Simulation summary

Compound & System & Functional & Remark & Isotropic hyperfine interaction constant of the ¹⁷O nucleus [MHz] & Smallest-magnitude principal value of the ¹⁷O hyperfine tensor [MHz] & Principal ¹⁷O hyperfine coupling constant of intermediate magnitude [MHz] & Principal ¹⁷O hyperfine coupling constant of largest magnitude [MHz] \\
\hline
amorphous InGaZnO4 (a-InGaZnO4) & O atom (neighbours Ga at 1.83 Å (which has 3 O), Zn at 1.96 Å (4 O), In at 2.02 Å (5 O); 3.1 Å from the defect) at an O vacancy (charge +1; the missing O was bonded to 1 In, 1 Ga and 1 Zn; nearest metals Ga at 1.9 Å, Zn at 2.3 Å, In at 2.5 Å, Zn at 3.2 Å and In at 3.4 Å) & DFT-r2SCAN & not checked against measurements; a learned potential made the glass; it may ionize in a larger cell; this form is never the stable one in HSE06 & -58.2 & -52.9 & -53.0 & -68.6 \\